Computed values

rhombohedral ordered Hf₀.₅Zr₀.₅NiSn (space group R3m) by DFT (PBE) -> lowest optical phonon frequency at Γ (imaginary shown as negative) 109.5 cm-1
monoclinic ordered In₀.₄Ga₀.₂Al₀.₄As (space group Cm) by MACE-MPA-0 (machine-learned potential) -> lowest optical phonon frequency at Γ (imaginary shown as negative) 51.57 cm-1
FeTeS (space group Pmn21) by DFT (PBEsol) -> lowest optical phonon frequency at Γ (imaginary shown as negative) 126.8 cm-1
orthorhombic CoAl₆ (space group Immm) by MEAM (force field) -> lowest optical phonon frequency at Γ (imaginary shown as negative) 102.6 cm-1
trigonal TiMoC (space group P3m1) by SevenNet-0 (machine-learned potential) -> lowest optical phonon frequency at Γ (imaginary shown as negative) 210.2 cm-1
orthorhombic TiIrSi₂ (space group Pmc2₁) by PET-OMat-S (machine-learned potential) -> lowest optical phonon frequency at Γ (imaginary shown as negative) 67.91 cm-1
monoclinic HfSn₂SSe₅ (space group Cm) by PET-OMat-S+D3(BJ) (machine-learned potential) -> lowest optical phonon frequency at Γ (imaginary shown as negative) 33.31 cm-1
orthorhombic Ta₂VC₃ (space group Immm) by PET-MAD-S 1.6 (machine-learned potential) -> lowest optical phonon frequency at Γ (imaginary shown as negative) 94.09 cm-1